We ran PBEsol on CeB2C2 in P4/mbm (remark: the magnetic order is undecided) and found that its net magnetic moment is 0.08 μB per atom. We ran r2SCAN on the (-112) surface of La7YAg8O16 in P-1 and found that its surface energy is 0.58 J/m².